When a disordered solid solution of Hf<sub>0.25</sub>Ta<sub>0.75</sub>Al<sub>3</sub> in #139 is calculated with r2SCAN, the mean separation between nearest-neighbor tantalum and aluminum atoms is 2.83 angstrom and the mean separation between nearest-neighbor hafnium and aluminum atoms is 2.85 angstrom.

We ran r2SCAN with HSE06 band edges on a P-on-Si substitution in monoclinic BaSrMgSi<sub>2</sub>O<sub>7</sub> in #4 (2a site, fractional coordinates 0.44, 0.47, 0.6, growth limit where the defect forms most readily) and found that its E<sub>f</sub>(q = +1, E<sub>F</sub> = E<sub>VBM</sub>) is -3.22 eV and its E<sub>f</sub>(q = -1, E<sub>F</sub> = E<sub>VBM</sub>) is 7.48 eV.

We ran r2SCAN+U on a neutral Y vacancy in perovskite YTiO<sub>3</sub> (Y-rich regime) and found that its variation of the total magnetic moment is -3 Bohr magnetons.

When the complex formed by a S vacancy and a Cl-on-S substitution in cubic ZnS is calculated with HSE06 (remark: the host may rearrange around Cl_S–v_S(0)), the magnetic moment (q = 0) is 1 Bohr magnetons.

We ran r2SCAN on cubic Mn(110) surface in #213 (2 Mn termination above Mn and, on the other side, Mn termination above 2 Mn) and found that its average surface energy is 1.81 J m-2 and its mean direction-averaged surface stress (tensile positive) is 0.2 N/m.

When tetragonal Co<sub>3</sub>Pt<sub>5</sub>(104) surface in #123 (Co<sub>3</sub>Pt<sub>5</sub> termination above Co<sub>3</sub>Pt<sub>5</sub>) is calculated with r2SCAN, the local magnetic moment of the topmost Pt atoms is 0.27 Bohr magnetons and the local magnetic moment of the topmost Co atoms is 2.26 Bohr magnetons.

When an O vacancy in ferroelectric LiTaO<sub>3</sub> in #161 is calculated with DD-RSH-CAM (remark: further charges may be stable), the free-to-bound emission linewidth at 300 K (hole capture in charge state +1) is 0.73 eV.

When a Sm-on-In substitution in monoclinic Li<sub>2</sub>In<sub>2</sub>SiSe<sub>6</sub> in #9 (Wyck. 4a, frac. coords. 0.34 0.07 0.01) is calculated with r2SCAN+rVV10 with HSE06 band edges, the photoluminescence linewidth at 300 K for recombination of a conduction-band electron with the defect in charge state +1 is 0.49 eV.